{"compound": "the gas-phase reaction SiPhF3 → SiF3 + Ph", "method": "a collision-limit estimate on PBE0-D3(BJ)", "remark": "not checked against measurements", "log10 k_∞ (s⁻¹), upper bound, 200 °C": -29.8, "log10 k_∞ (s⁻¹), upper bound, 300 °C": -21.3, "log10 k_∞ (s⁻¹), upper bound, 400 °C": -15.3}
{"compound": "W2NiP3", "space_group": "C2/m", "system": "r2SCAN structure, axes b < c < a", "method": "PBEsol + Boltzmann transport with a constant mean free path", "remark": "the same calculation in r2SCAN missed its lab check", "ordinary Hall effect (OHE) coefficient averaged over orientations at 295 K (weak field, negative for electrons) [×10⁻¹⁰ m³/C]": 0.836}
{"compound": "two-step iridium thermal ALD on an Ir(111) substrate with an IrF6–AlH3(N(CH3)3) pulse sequence", "system": "doses: 10 Pa for 2 s then 100 Pa for 10 s, with 5 s purges", "method": "a mean-field microkinetic model on RPBE//rev-vdW-DF2 (worse than guessing on published processes)", "remark": "this model missed its lab check; etching, with solid C favoured; that may be false, as this functional puts deposition too far uphill; the co-reactant alone keeps depositing its own metal; etching may be this functional's error", "net Ir gain per ALD cycle at a substrate temperature of 400 °C [atoms/nm²]": -0.96}
{"compound": "(001)-oriented TiO2/HfO2 superlattice in the rutile structure", "system": "2 and 2 cation planes in turn, stress-free, space group I-4", "method": "HSE06 on r2SCAN+rVV10 geometries", "remark": "not checked against measurements; functionals give different space groups", "calculated bandgap [eV]": 4.00}